Computed values

DFT (PBEsol) run on monoclinic CoPtCu10 [C2/m, no. 12] finished: magnetic moment per atom = 0.10 μB/atom